Computed values

According to PET-OMat-S (machine-learned potential), Mg2Sc2Au [I4/mmm] has an E$_{form}$ of -0.33 eV/atom.

At the AM05 level, Sc$_{3}$S$_{4}$ [C2/m] (remark: doubtful: it includes the strain energy of another functional's geometry) shows an E$_{form}$ of -2.04 eV/atom.

At the r2SCAN meta-GGA level, NiSi2 [C2/m] shows an E$_{form}$ of -0.19 eV/atom. In the lab, NiSi2 (Fm-3m) shows a formation enthalpy of -94.2 kJ/mol, or -0.325 eV/atom (298 K).

At the r2SCAN meta-GGA level, HfZr$_{3}$Pb$_{2}$As$_{2}$ [P3m1] shows an E$_{form}$ of -0.76 eV/atom.

According to WC, cubic CaSiO$_{3}$ perovskite [Pm-3m] has an E$_{form}$ of -2.95 eV/atom. When CaSiO3 (phase not stated) is measured, the formation enthalpy is -378.6 kcal/mol (298 K).

According to vdW-DF3-opt1, Cu$_{2}$HgGeSTe$_{3}$ [Cm] (remark: doubtful: it includes the strain energy of another functional's geometry) has an E$_{form}$ of -0.11 eV/atom.

According to WC, YNiAu$_{4}$ [F-43m] has an E$_{form}$ of -0.15 eV/atom.

At the PET-OMat-S (machine-learned potential) level, TaHf$_{2}$S$_{2}$Se$_{4}$ [Cm] (remark: doubtful: it includes the strain energy of another functional's geometry) shows an E$_{form}$ of -1.21 eV/atom.

At the GGA-PBEsol level, Pb2SnHg2S5 [R3m] shows an E$_{form}$ of -0.34 eV/atom.

According to SevenNet-0 (machine-learned potential), CaNi2As2 [P4/nmm] has an E$_{form}$ of -0.68 eV/atom.

According to MACE-MPA-0 (machine-learned potential), PdAuSb$_{2}$ [P-3m1] has an E$_{form}$ of -0.26 eV/atom.

According to r2SCAN+rVV10+SOC, Pb$_{2}$Sn$_{2}$SeS$_{3}$ [Cmmm] has an E$_{form}$ of -0.53 eV/atom.

According to HSE06+D3(BJ), C$_{2}$H$_{6}$Mg [P2$_{1}$/c] (remark: doubtful: it includes the strain energy of another functional's geometry) has an E$_{form}$ of -0.12 eV/atom.

According to GGA-PBEsol, TaFeNi$_{2}$ [Amm2] has an E$_{form}$ of -0.27 eV/atom.

At the rSCAN level, RbLiGeF$_{6}$ [P312] (remark: doubtful: it includes the strain energy of another functional's geometry) shows an E$_{form}$ of -2.97 eV/atom.

According to AM05, TiNiCo$_{2}$ [P4/mmm] (remark: doubtful: it includes the strain energy of another functional's geometry) has an E$_{form}$ of -0.33 eV/atom.

According to WC, CdGa$_{2}$ [I4/mmm] has an E$_{form}$ of 0.03 eV/atom.

According to AM05, Sr$_{2}$Zn$_{2}$As$_{3}$ [C2/m] (remark: doubtful: it includes the strain energy of another functional's geometry) has an E$_{form}$ of -0.79 eV/atom.

According to SevenNet-0 (machine-learned potential), VPd$_{3}$ [P6$_{3}$/mmc] has an E$_{form}$ of -0.25 eV/atom.

At the SevenNet-l3i5 (machine-learned potential) level, CaIrIn2 [Cmcm] shows an E$_{form}$ of -0.46 eV/atom.

According to rMS-RPBEl, NaTbS$_{2}$ [R-3m] (remark: doubtful: the cells may be in different spin or electronic states, so their differences needn't come from the stated change) has an E$_{form}$ of -1.80 eV/atom.

At the DFT-LDA level, SnNi3S4 [P-43m] shows an E$_{form}$ of -0.20 eV/atom.

According to PET-MAD-S 1.6+D3(BJ) (machine-learned potential), ZnTl$_{3}$AsSe$_{4}$ [P1] has an E$_{form}$ of -0.31 eV/atom.

At the r2SCAN meta-GGA level, GaBiTa$_{2}$O$_{8}$ [Cm] shows an E$_{form}$ of -2.52 eV/atom.

According to revTPSS, MgCd$_{2}$HgS$_{4}$ [I-42m] (remark: doubtful: it includes the strain energy of another functional's geometry) has an E$_{form}$ of -0.67 eV/atom.

At the TM level, HfZr2NbTe8 [P2/m] (remark: doubtful: it includes the strain energy of another functional's geometry) shows an E$_{form}$ of -0.79 eV/atom.

At the r2SCAN meta-GGA level, Ni$_{8}$Bi$_{2}$P [Immm] shows an E$_{form}$ of -0.01 eV/atom.

At the rVV10 level, NbMn2Te6 [C2/m] shows an E$_{form}$ of -0.21 eV/atom.

At the r2SCAN+rVV10 level, TaMo$_{4}$S$_{6}$Se$_{4}$ [P3m1] shows an E$_{form}$ of -0.73 eV/atom.

According to SCAN, CsK$_{2}$TlCl$_{4}$ [P2/m] has an E$_{form}$ of -1.94 eV/atom.

At the r2SCAN meta-GGA level, ordered BaSe$_{0.8}$Te$_{0.2}$ [I4/m] shows an E$_{form}$ of -2.32 eV/atom.

At the HSE06 hybrid DFT level, In$_{2}$AlSb$_{2}$As [Cm] (remark: doubtful: it includes the strain energy of another functional's geometry) shows an E$_{form}$ of -0.30 eV/atom.